| Compound | System | Method | Remark | ε(+2/+1) above the valence band of orthorhombic-phase Hf0.5Zr0.5O2 [eV] | ε(+1/0) above the valence band of orthorhombic-phase Hf0.5Zr0.5O2 [eV] |
|---|---|---|---|---|---|
| O vacancy near the interface of orthorhombic Hf0.5Zr0.5O2(100) on amorphous SiO2 | 0.4 Å from interface 2 on the o-Hf0.5Zr0.5O2 side, site with 1 Hf and 1 Zr neighbours | HISS | one site in one model; a metastable level in HSE06; the same calculation in HSE06 missed its lab check | 5.28 | 5.21 |